DFT results

According to GGA-PBE, rhombohedral BaBi₂HfO₆ (space group R32, no. 155) (pressure: 6 GPa) has a calculated band gap of 0.28 eV.
At the GGA-PBEsol level, cubic F₃KZn (lattice fixed to that of KNiF₃) shows a calculated band gap of 3.79 eV.
At the HSE level, rhombohedral In₂LaLuO₆ (space group R32, no. 155) (lattice fixed to that of LaBiIn₂O₆) shows a calculated band gap of 3.97 eV.
According to HSE, tetragonal Al₂BiLaO₆ (space group P4₂/mcm, no. 132) has a calculated band gap of 3.97 eV.
At the BLYP level, cubic Br₆K₂ScTl (space group Fm3̄m, no. 225) shows a calculated band gap of 2.69 eV.
At the GGA-PBE level, trigonal IrNi₂Si₆ (space group P3̄m1, no. 164) shows a calculated band gap of 0.00 eV.
At the PBEsol+SOC level, rhombohedral KNbO₃ (space group R3m, no. 160) shows a calculated band gap of 2.09 eV.
At the DFT-LDA level, kagome LuMn6Sn6 (space group P6/mmm) (spins ferromagnetic) shows a calculated band gap of 0.00 eV.